{"formula": "Nb₂TiHfSi₄", "sg": "Pmmm", "xc": "rMS-RPBEl", "remark": "doubtful: it includes the strain energy of another functional's geometry", "formation enthalpy [eV per atom]": -0.40}
{"formula": "BiGaAg₂GeO₆", "sg": "C2", "xc": "HSE06+BSE", "median of the energy distribution of optical transitions [eV]": 6.262}
{"formula": "GaAlIn₂S₄", "sg": "C2", "case": "C2 ordering, 33% unlike pairs", "xc": "r2SCAN", "calculated bandgap energy [eV]": 0.87}
{"formula": "GaCoRuZr", "sg": "F4̄3m", "xc": "optPBE-vdW", "formation enthalpy [eV per atom]": -0.51}
{"formula": "TiSeHBr", "sg": "R3m", "case": "on the lattice of HfSeHBr", "xc": "r2SCAN+D3(BJ)", "⟨d_NN⟩ [angstrom]": 2.360, "mean distance d_avg of the 3 nearest atoms from the Ti site [angstrom]": 2.051}
{"formula": "Bi₂LiK₄Cs", "sg": "P3m1", "xc": "PBEsol", "remark": "doubtful: the gap is so narrow that the bands may be crossed or inverted", "calculated bandgap energy [eV]": 0.02}
{"formula": "Ag₂ScO₄", "sg": "I4₁/a", "case": "-1.5% axial strain in the [001] direction", "xc": "r2SCAN", "energy relative to the unstrained structure [meV per atom]": 1.715, "uniaxial normal stress (compression negative) [GPa]": -3.145}
{"formula": "CdAl2O4", "sg": "R3m", "xc": "PBEsol", "volume per atom [Å^3/atom]": 10.6}
{"formula": "HfV2SiC4", "sg": "P3m1", "case": "at 4 GPa", "xc": "LDA", "N(E) within ~0.2 eV of E_F [states/eV per atom]": 0.667}
{"formula": "AgSc₂", "sg": "I4/mmm", "xc": "PBEsol", "formation enthalpy [eV per atom]": -0.15}
{"formula": "AlInPAs", "sg": "P3m1", "case": "+3% axial strain in the [11̄00] direction", "xc": "BLYP", "volume per atom [Å^3/atom]": 26.6}
{"formula": "anti-Ruddlesden–Popper Ca₄As₂O", "case": "(100) biaxial strain, ε = +1.5%", "xc": "HSE06", "volume per atom [Å^3/atom]": 23.3}
{"formula": "SnZn₂La₅", "sg": "I4/mcm", "xc": "HSE06", "remark": "doubtful: it includes the strain energy of another functional's geometry", "formation enthalpy [eV per atom]": -0.43}
{"formula": "Mg2SnO3", "sg": "P2/m", "xc": "r2SCAN", "mean distance d_avg of the 6 nearest atoms from the Sn site [angstrom]": 2.451}
{"formula": "MnGe2SeTe2", "sg": "I4/mmm", "xc": "PET-OMat-S (machine-learned potential)", "remark": "not the ground state", "minimum optical phonon frequency ω_min at the Γ point (imaginary modes negative) [cm-1]": -82.16}
{"formula": "PdTe", "sg": "Fm3̄m", "case": "+1.5% equibiaxial strain in (001), other strain components zero", "xc": "PET-OMat-S (machine-learned potential)", "minimum optical phonon frequency ω_min at the Γ point (imaginary modes negative) [cm-1]": 108.3}